Computed values

Q: What does PBE0-D3(BJ)//ωB97X-D3(BJ) give for the gas-phase ion-pair formation e⁻ + GaH(NH2)2 → GaH(NH2)⁺ + NH2⁻ + e⁻ (remark: not checked against measurements)?
A: The thermodynamic energy threshold E_thr at 0 K is 10.02 eV.

Q: What does B2GP-PLYP-D3(BJ)//ωB97X-D3(BJ) give for the gas-phase dissociative electron attachment e⁻ + PhEt → C8H9⁻ (SMILES C[CH]c1ccccc1) + H (parent molecule: ethylbenzene) (remark: not checked against measurements)?
A: The thermodynamic energy threshold E_thr at 0 K is 2.90 eV.

Task: estimate the PBE0-D3(BJ)//ωB97X-D3(BJ) result for the gas-phase dissociative ionization e⁻ + Zr(NMe2) → Zr⁺ + NMe2 + 2 e⁻ (remark: not checked against measurements; a ground state's spin is unsure; an atom's spin-orbit lowering may be too small).
Answer: thermodynamic energy threshold E_thr at 0 K 9.83 eV

Q: What does B2GP-PLYP-D3(BJ)//ωB97X-D3(BJ) give for dissociative electron capture by gaseous MoOClI to give MoOCl + I⁻ (remark: not checked against measurements)?
A: The thermodynamic energy threshold E_thr at 0 K is 0.31 eV.

Q: What does PBE0-D3(BJ)//ωB97X-D3(BJ) give for the gas-phase dissociative electron attachment e⁻ + Fe(OH)(Me-amd) → Fe(OH) + Me-amd⁻ (Me-amd: N,N'-dimethylacetamidinato) (remark: not checked against measurements; a ground state's spin is unsure)?
A: The thermodynamic energy threshold E_thr at 0 K is 2.37 eV.

Q: What does ωB97M-V//ωB97X-D3(BJ) give for the gas-phase dissociative ionization e⁻ + Sb(iPr)Cl2 → SbCl2⁺ + iPr + 2 e⁻ (remark: not checked against measurements)?
A: The thermodynamic energy threshold E_thr at 0 K is 10.61 eV.

Task: estimate the CCSD(T)//ωB97X-D3(BJ) result for the gas-phase dissociative ionization e⁻ + BH3(py) → BH2(py)⁺ + H + 2 e⁻ (py: pyridine) (remark: not checked against measurements).
Answer: thermodynamic energy threshold E_thr at 0 K 9.04 eV

Task: estimate the r2SCAN-D4//ωB97X-D3(BJ) result for the F-loss channel forming TaCl4⁻ in DEA to gaseous TaFCl4 (remark: not checked against measurements; a ground state's spin is unsure).
Answer: thermodynamic energy threshold E_thr at 0 K 3.81 eV

Task: estimate the B2GP-PLYP-D3(BJ)//ωB97X-D3(BJ) result for electron-attachment-induced dissociation of gaseous TiO into Ti⁻ and a neutral oxygen atom (remark: not checked against measurements).
Answer: thermodynamic energy threshold E_thr at 0 K 6.97 eV

Q: What does ωB97M-V//ωB97X-D3(BJ) give for the gas-phase dissociative electron attachment e⁻ + SnF2(OH)2 → SnF(OH)2⁻ + F (remark: not checked against measurements)?
A: The thermodynamic energy threshold E_thr at 0 K is 1.35 eV.

Q: What does r2SCAN-D4//ωB97X-D3(BJ) give for electron-impact cracking of CHClBr2 gas to CClBr2⁺ + H + 2e⁻?
A: The thermodynamic energy threshold E_thr at 0 K is 11.58 eV.

Q: What does B2GP-PLYP-D3(BJ)//ωB97X-D3(BJ) give for the electron-induced heterolytic cleavage WO2I → WOI⁺ + O⁻ in the gas phase (remark: not checked against measurements)?
A: The thermodynamic energy threshold E_thr at 0 K is 13.98 eV.

Task: estimate the r2SCAN-D4//ωB97X-D3(BJ) result for the gas-phase dissociative ionization e⁻ + Ni(OH)(Me-amd) → Ni(OH) + Me-amd⁺ (rearranged) + 2 e⁻ (Me-amd: N,N'-dimethylacetamidinato) (remark: not checked against measurements).
Answer: thermodynamic energy threshold E_thr at 0 K 12.03 eV

Q: What does ωB97M-V//ωB97X-D3(BJ) give for the gas-phase dissociative ionization e⁻ + GeH2(OMe) → GeH2⁺ (as loosely held pieces) + OCH3 + 2 e⁻ (remark: not checked against measurements)?
A: The thermodynamic energy threshold E_thr at 0 K is 11.25 eV.

Task: estimate the r2SCAN-D4//ωB97X-D3(BJ) result for the gas-phase dissociative electron attachment e⁻ + SiH3(vinyl) → SiH3 + C2H3⁻ (remark: not checked against measurements).
Answer: thermodynamic energy threshold E_thr at 0 K 3.29 eV

Task: estimate the ωB97M-V//ωB97X-D3(BJ) result for the gas-phase ion-pair formation e⁻ + TaF5(NMe3) → TaF5⁻ + NMe3⁺ + e⁻ (remark: not checked against measurements).
Answer: thermodynamic energy threshold E_thr at 0 K 8.00 eV

Task: estimate the B2GP-PLYP-D3(BJ)//ωB97X-D3(BJ) result for the gas-phase dissociative electron attachment e⁻ + In(allyl)Me → In(allyl)⁻ + CH3 (remark: not checked against measurements).
Answer: thermodynamic energy threshold E_thr at 0 K 0.53 eV

Q: What does ωB97M-V//ωB97X-D3(BJ) give for the gas-phase ion-pair formation e⁻ + AlH2(SMe) → AlH(SMe)⁺ + H⁻ + e⁻ (remark: not checked against measurements)?
A: The thermodynamic energy threshold E_thr at 0 K is 9.65 eV.

Task: estimate the r2SCAN-D4//ωB97X-D3(BJ) result for the ionizing electron–SbCl2(SH) collision producing SbCl2 + SH⁺ + 2e in the gas phase (remark: not checked against measurements).
Answer: thermodynamic energy threshold E_thr at 0 K 12.91 eV

Q: What does r2SCAN-D4//ωB97X-D3(BJ) give for the gas-phase ion-pair formation e⁻ + AlMe(acac) → Al(acac)⁺ + CH3⁻ + e⁻ (acac: acetylacetonato) (remark: not checked against measurements)?
A: The thermodynamic energy threshold E_thr at 0 K is 8.68 eV.

Task: estimate the r2SCAN-D4//ωB97X-D3(BJ) result for the Cl-loss channel forming Si(SiCl3)Cl⁻ in DEA to gaseous Si(SiCl3)Cl2 (remark: not checked against measurements).
Answer: thermodynamic energy threshold E_thr at 0 K 1.23 eV

Task: estimate the PBE0-D3(BJ)//ωB97X-D3(BJ) result for the gas-phase ion-pair formation e⁻ + BCl2(dmp) → BCl(dmp)⁺ + Cl⁻ + e⁻ (dmp: 3-dimethylaminopropyl) (remark: not checked against measurements).
Answer: thermodynamic energy threshold E_thr at 0 K 6.10 eV

Q: What does PBE0-D3(BJ)//ωB97X-D3(BJ) give for the gas-phase dissociative ionization e⁻ + SiCl3(NHMe) → SiCl3 + NHMe⁺ (rearranged) + 2 e⁻ (remark: not checked against measurements)?
A: The thermodynamic energy threshold E_thr at 0 K is 10.32 eV.

Task: estimate the B2GP-PLYP-D3(BJ)//ωB97X-D3(BJ) result for dissociative ionization of gaseous PbF2 into PbF + F⁺ + 2 e⁻ by electron impact (remark: not checked against measurements).
Answer: thermodynamic energy threshold E_thr at 0 K 21.79 eV

Task: estimate the r2SCAN-D4//ωB97X-D3(BJ) result for the gas-phase dissociative ionization e⁻ + CHBrI → CBrI + H⁺ + 2 e⁻ (remark: not checked against measurements).
Answer: thermodynamic energy threshold E_thr at 0 K 17.45 eV

Q: What does B2GP-PLYP-D3(BJ)//ωB97X-D3(BJ) give for the gas-phase ion-pair formation e⁻ + MgEt(NH2) → MgEt⁺ + NH2⁻ + e⁻ (remark: not checked against measurements)?
A: The thermodynamic energy threshold E_thr at 0 K is 9.28 eV.

Q: What does r2SCAN-D4//ωB97X-D3(BJ) give for the gas-phase dissociative electron attachment e⁻ + [AlMe2Cl]2 → AlMe2Cl⁻ + AlMe2Cl (remark: not checked against measurements)?
A: The thermodynamic energy threshold E_thr at 0 K is 0.88 eV.

Q: What does ωB97M-V//ωB97X-D3(BJ) give for dissociative electron capture by gaseous TaHF to give TaF + H⁻ (remark: not checked against measurements; a ground state's spin is unsure)?
A: The thermodynamic energy threshold E_thr at 0 K is 1.92 eV.

Task: estimate the ωB97M-V//ωB97X-D3(BJ) result for the gas-phase dissociative electron attachment e⁻ + WFCl3 → WCl3 + F⁻ (remark: not checked against measurements).
Answer: thermodynamic energy threshold E_thr at 0 K 1.74 eV

Task: estimate the PBE0-D3(BJ)//ωB97X-D3(BJ) result for the gas-phase ion-pair formation e⁻ + CuCp(CO) → Cu(CO)⁺ + Cp⁻ + e⁻ (remark: not checked against measurements).
Answer: thermodynamic energy threshold E_thr at 0 K 8.70 eV

Task: estimate the r2SCAN-D4//ωB97X-D3(BJ) result for the gas-phase dissociative ionization e⁻ + SiMe4 → SiMe3⁺ + CH3 + 2 e⁻ (remark: not checked against measurements).
Answer: thermodynamic energy threshold E_thr at 0 K 9.92 eV

Q: What does r2SCAN-D4//ωB97X-D3(BJ) give for the electron-induced heterolytic cleavage ZrClBr3 → ZrClBr2⁺ + Br⁻ in the gas phase (remark: not checked against measurements)?
A: The thermodynamic energy threshold E_thr at 0 K is 8.60 eV.